{"formula": "Zn₃CdO₄", "sg": "Cm, no. 8", "case": "+2% (100) biaxial strain, out-of-plane dimension fixed", "xc": "DFT-PBEsol", "energy difference ΔE with respect to the unstrained lattice [meV per atom]": 8.477, "mean in-plane stress σ∥ (positive = tensile) [GPa]": 5.296}
{"formula": "SnCo₃W₃GeSi₂", "sg": "Pm, no. 6", "xc": "DFT (r2SCAN)", "computed E_gap [eV]": 0.00}
{"formula": "PbZn5S6", "sg": "P3m1", "case": "on the lattice of CdZn5S6", "xc": "DFT-PBE", "average nearest-neighbor distance [Å]": 2.360, "mean distance between the lead site and the 4 closest atoms [Å]": 2.762}
{"formula": "RuGe", "sg": "Pm3̄m, no. 221", "case": "uniaxially strained by -2.4% along [001]", "xc": "PET-OMat-S (machine-learned potential)", "cell volume per atom [Å³/atom]": 13.8}
{"formula": "ZnCdCl₂Br₂", "sg": "Cm, no. 8", "case": "under biaxial strain of +2% in the (100) plane", "xc": "DFT (LDA)", "remark": "doubtful", "hole effective mass (harmonic mean over directions) [m₀]": 1.387}
{"formula": "PbTe (lead telluride)", "sg": "P6₃/mmc, no. 194", "xc": "DFT-PBE", "mass per unit volume [g/cm³]": 7.770, "average nearest-neighbor distance [Å]": 3.298, "a-axis lattice constant [Å]": 4.559, "c [Å]": 7.949, "minimum distance from Pb to any other atom [Å]": 3.298, "observed": "PbTe (altaite, Fm-3m): density = 8.15 g/cm³ (natural mineral)"}
{"formula": "Sc₄YN₅", "sg": "Immm, no. 71", "case": "under biaxial strain of +1.6% in the (001) plane", "xc": "DFT-PBEsol", "energy difference ΔE with respect to the unstrained lattice [meV per atom]": 8.086, "mean in-plane stress σ∥ (positive = tensile) [GPa]": 6.901}
{"formula": "TaNbCo6", "sg": "P4/mmm", "case": "-1.2% biaxial strain in the (100) plane", "xc": "DFT-PBE", "computed E_gap [eV]": 0.00}
{"formula": "Mg₈S₄Se₃Te", "sg": "P3m1, no. 156", "xc": "DFT (r2SCAN)", "cell volume per atom [Å³/atom]": 25.2}
{"formula": "ZnSiN₂ (zinc silicon nitride)", "sg": "P6̄m2, no. 187", "case": "P = 4 GPa", "xc": "DFT (LDA)", "electronic DOS in a window of about ±0.2 eV centered on the Fermi energy [states/eV per atom]": 0.365, "avg. Fermi velocity vF [10⁵ m/s]": 3.598}
{"formula": "ZnPt₂La", "sg": "P6₃/mmc, no. 194", "xc": "DFT-PBEsol", "formation energy [eV atom⁻¹]": -0.91}
{"formula": "Sn₂CdMgO₆", "sg": "R3, no. 146", "case": "under biaxial strain of +2% in the (0001) plane", "xc": "DFT-PBEsol", "me* [m₀]": 0.21}
{"formula": "TaSe₂ (tantalum diselenide)", "case": "isolated sheet", "xc": "DFT-PBE", "lowest zone-centre optic mode frequency (negative when imaginary) [cm-1]": 130.3}
{"formula": "Zr₂PbSrO₆", "sg": "I4̄2m, no. 121", "xc": "WC", "computed lowest direct band-gap energy E_dir [eV]": 3.353}
{"formula": "NbSSe", "case": "sheet, +0.5% biaxial strain in its plane", "xc": "DFT-PBEsol", "electronic DOS in a window of about ±0.2 eV centered on the Fermi energy [states/eV per atom]": 0.899, "energy difference ΔE with respect to the unstrained lattice [meV per atom]": 0.465, "average in-plane stress σ2D (+ tensile, − compressive) [N/m]": 0.691}
{"formula": "PtIr", "sg": "Pm3̄m, no. 221", "xc": "DFT-PBE", "electronic DOS in a window of about ±0.2 eV centered on the Fermi energy [states/eV per atom]": 1.539, "avg. Fermi velocity vF [10⁵ m/s]": 3.578}